DFT results

| Compound | Space group | System | Method | Remark | Result |
|---|---|---|---|---|---|
| ordered W0.5Mo0.5S2 | R3m | (0001) in-plane biaxial strain of +2.25%, no out-of-plane cell relaxation | PBE+D3(BJ) | - | mean distance to the nearest neighbour 2.420 Å; shortest distance from S to its first shell of neighbours 2.416 Å; longest distance from S to its first shell of neighbours 2.423 Å |
| hcp Zn | - | (11-20) in-plane biaxial strain of +2.25%, no out-of-plane cell relaxation | DFT (PBEsol) | - | mean distance to the nearest neighbour 2.609 Å; shortest distance from Zn to its first shell of neighbours 2.609 Å; longest distance from Zn to its first shell of neighbours 2.895 Å |
| MgZn4Se3Te2 | R3m | in the MgCd4Se3Te2 lattice | DFT (PBEsol) | - | mean distance to the nearest neighbour 2.620 Å; mean distance from the Zn site to its 4 nearest neighbours 2.678 Å |
| PbCdTe2 | C2/m | (001) in-plane biaxial strain of -1.5%, no out-of-plane cell relaxation | DFT (PBE) | - | mean distance to the nearest neighbour 3.080 Å; shortest distance from Cd to its first shell of neighbours 3.024 Å; longest distance from Cd to its first shell of neighbours 3.131 Å |
| K2BrI | P4/mmm | +6.75% shear strain between [100] and [001] | DFT (PBE) | - | mean distance to the nearest neighbour 3.510 Å; shortest distance from I to its first shell of neighbours 3.648 Å; longest distance from I to its first shell of neighbours 3.734 Å |
| MoSSe | P6_3mc | (0001) in-plane biaxial strain of +2.25%, no out-of-plane cell relaxation | PBE+D3(BJ) | - | mean distance to the nearest neighbour 2.461 Å; shortest distance from Mo to its first shell of neighbours 2.422 Å; longest distance from Mo to its first shell of neighbours 2.540 Å |
| HfSnSe4 | - | sheet | r2SCAN meta-GGA | - | mean distance to the nearest neighbour 2.683 Å; height between the outermost atoms 3.130 Å; lattice constant a 3.784 Å; lattice constant b 6.667 Å; mean distance from the Se site to its 3 nearest neighbours 2.702 Å |
| MnPtTe2 | Imm2 | +3.6% biaxial strain in the (001) plane, other dimensions held | DFT (PBEsol) | - | mean distance to the nearest neighbour 2.789 Å; shortest distance from Mn to its first shell of neighbours 2.750 Å; longest distance from Mn to its first shell of neighbours 2.936 Å |
| Mg4Ge2SnSiN8 | P1 | +0.75% shear strain between [001] and [100] | DFT (PBE) | - | mean distance to the nearest neighbour 1.904 Å; shortest distance from N to its first shell of neighbours 1.773 Å; longest distance from N to its first shell of neighbours 2.175 Å |
| Ba2SnZrO6 | P4/mmm | - | DFT (PBEsol) | doubtful | mean distance to the nearest neighbour 2.241 Å; mean distance from the Sn site to its 6 nearest neighbours 2.070 Å |
| RuNiCo | P3m1 | on the lattice of RuIrCo | DFT (PBEsol) | doubtful | mean distance to the nearest neighbour 2.579 Å; mean distance from the Ni site to its 12 nearest neighbours 2.626 Å |
| LaTaO4 | P-4m2 | in the YTaO4 lattice | DFT (PBEsol) | - | mean distance to the nearest neighbour 2.148 Å; mean distance from the La site to its 4 nearest neighbours 2.333 Å |
| TlPbBr3 | Pm-3m | in the KPbBr3 lattice | DFT (PBEsol) | - | mean distance to the nearest neighbour 3.174 Å; mean distance from the Tl site to its 12 nearest neighbours 4.145 Å |
| GeInSbTe4 | - | sheet | DFT (PBE) | - | mean distance to the nearest neighbour 2.954 Å; height between the outermost atoms 10.90 Å; lattice constant a 4.284 Å; mean distance from the In site to its 6 nearest neighbours 3.035 Å |
| In2Al3NP4 | Cm | (010) in-plane biaxial strain of +2%, no out-of-plane cell relaxation | DFT (PBEsol) | - | mean distance to the nearest neighbour 2.289 Å; shortest distance from N to its first shell of neighbours 2.082 Å; longest distance from N to its first shell of neighbours 2.242 Å |
| Co10Pd5Ni | Pm | +2% strain along [001], no Poisson relaxation | DFT (PBEsol) | - | mean distance to the nearest neighbour 2.464 Å; shortest distance from Pd to its first shell of neighbours 2.530 Å; longest distance from Pd to its first shell of neighbours 2.703 Å |
| RuWN2 | P4/mmm | in the ZrWN2 lattice | DFT (PBE) | - | mean distance to the nearest neighbour 2.233 Å; mean distance from the Ru site to its 6 nearest neighbours 2.233 Å |
| Hf2ZrWC4 | C2/m | (100) in-plane biaxial strain of -1.5%, no out-of-plane cell relaxation | r2SCAN meta-GGA | - | mean distance to the nearest neighbour 2.230 Å; shortest distance from Zr to its first shell of neighbours 2.279 Å; longest distance from Zr to its first shell of neighbours 2.283 Å |
| fluorite SrCl2 | Fm-3m | in the BaCl2 lattice | DFT (PBEsol) | - | mean distance to the nearest neighbour 3.146 Å; mean distance from the Sr site to its 8 nearest neighbours 3.146 Å |
| Si2AsP | - | sheet, +1% biaxial strain in its plane | DFT (PBE) | - | mean distance to the nearest neighbour 2.324 Å; height between the outermost atoms 4.728 Å; shortest distance from P to its first shell of neighbours 2.279 Å; longest distance from P to its first shell of neighbours 2.321 Å |
| Ni2In-type MnCoSi | - | in the MnCoGe lattice | DFT (PBEsol) | - | mean distance to the nearest neighbour 2.390 Å; mean distance from the Si site to its 11 nearest neighbours 2.535 Å |
| HfWO4 | Pc | shear strain of +4.5% between the [001] and [010] directions | r2SCAN meta-GGA | - | mean distance to the nearest neighbour 2.039 Å; shortest distance from W to its first shell of neighbours 1.965 Å; longest distance from W to its first shell of neighbours 2.193 Å |
| Li2TaNbO6 | R3 | +2.25% biaxial strain in the (11-20) plane, other dimensions held | DFT (PBEsol) | - | mean distance to the nearest neighbour 1.939 Å; shortest distance from Nb to its first shell of neighbours 1.888 Å; longest distance from Nb to its first shell of neighbours 2.153 Å |
| ordered Sn0.5Ge0.5O2 | Cmmm | (001) in-plane biaxial strain of +3%, no out-of-plane cell relaxation | DFT (PBEsol) | - | mean distance to the nearest neighbour 1.974 Å; shortest distance from Sn to its first shell of neighbours 2.047 Å; longest distance from Sn to its first shell of neighbours 2.153 Å |
| Bi2Al4O9 | Pbam | shear strain of +4.5% between the [001] and [010] directions | DFT (PBEsol) | - | mean distance to the nearest neighbour 1.855 Å; shortest distance from O to its first shell of neighbours 1.747 Å; longest distance from O to its first shell of neighbours 2.168 Å |
| Ag | Fm-3m | - | DFT (PBE) | doubtful | mean distance to the nearest neighbour 2.932 Å; mean distance from the Ag site to its 12 nearest neighbours 2.932 Å |
| NaAgBr2 | P4/mmm | in the NaAgCl2 lattice | DFT (PBEsol) | - | mean distance to the nearest neighbour 2.745 Å; mean distance from the Br site to its 6 nearest neighbours 2.750 Å |
| BaBiO2Cl | Cmcm | in the PbBiO2Cl lattice | DFT-LDA | - | mean distance to the nearest neighbour 2.418 Å; mean distance from the Ba site to its 4 nearest neighbours 2.522 Å |
| LiHfZr2 | Pmm2 | +1.5% strain along [001], no Poisson relaxation | DFT (PBEsol) | - | mean distance to the nearest neighbour 3.015 Å; shortest distance from Li to its first shell of neighbours 3.015 Å; longest distance from Li to its first shell of neighbours 3.255 Å |
| SnBi2Te4 | I-4m2 | in the GeBi2Te4 lattice | DFT (PBEsol) | - | mean distance to the nearest neighbour 3.024 Å; mean distance from the Sn site to its 6 nearest neighbours 3.037 Å |
| InGaAlSb3 | Imm2 | (100) in-plane biaxial strain of +2%, no out-of-plane cell relaxation | DFT (PBEsol) | - | mean distance to the nearest neighbour 2.726 Å; shortest distance from Al to its first shell of neighbours 2.711 Å; longest distance from Al to its first shell of neighbours 2.719 Å |
| ordered Sc0.5In0.5N | R-3m | (0001) in-plane biaxial strain of +2%, no out-of-plane cell relaxation | DFT (PBE) | - | mean distance to the nearest neighbour 2.319 Å; shortest distance from In to its first shell of neighbours 2.380 Å; longest distance from In to its first shell of neighbours 2.380 Å |